Computed values

## MgPbSSe in #123
GGA-PBE results
formation energy: -0.77 eV per atom

## TaTiO4 in #113, under biaxial strain of -2.25% in the (001) plane
SCAN results
net magnetization: 0.17 μB/atom

## TiZrHf3N5 in #44, under biaxial strain of -0.75% in the (001) plane
GGA-PBE results
volume: 11.3 Å^3/atom

## AgScCs2Cl6 in #123
PET-OMat-S (machine-learned potential) results
lowest zone-center optical phonon frequency (negative if imaginary): 25.30 cm^-1

## Au2EuKAs2 in #164
GGA-PBEsol results
remark: doubtful
DOS within ~0.2 eV of EF: 0.860 states/eV per atom
spin polarization ratio near the Fermi energy: 81.93 %

## Y2Si2O7 in #11, uniaxial strain ε = +1% along [100]
GGA-PBE results
hole effective mass mh* harmonically averaged over directions: 4.455 mₑ

## PbGeSSe in #160
mBJ results
average electron effective mass: 0.18 mₑ

## SiO2 in #33, uniaxial strain ε = +3.6% along [001]
GGA-PBEsol results
lattice constant a: 5.055 angstrom
length of lattice vector c: 5.212 angstrom
crystal density: 2.156 g/cm^3
mean nearest-neighbour (NN) spacing: 1.629 angstrom
minimum first-shell distance around O: 1.629 angstrom
first-shell O bond distance (max.): 1.632 angstrom
measured: unstrained SiO2 (phase not stated): density = 2.65 g/cm³ (crystalline)

## HfAl2SrO6 in #44, using the BaAl2HfO6 cell parameters
PW91 results
average electron effective mass: 1.26 mₑ

## ordered Ta0.5Nb0.5P in #44
HSEsol results
remark: doubtful: the step to a band edge, which was taken from another method's bands, may not hold here
calculated electronic band gap: 0.00 eV

## fcc Zr
PW91 results
calculated electronic band gap: 0.00 eV
measured: Zr (phase not stated): band gap = 0 eV (a metal, no gap)

## AlBr3, 2D slab, using the IrBr3 cell parameters
HSEsol results
CBM depth below vacuum: 2.61 eV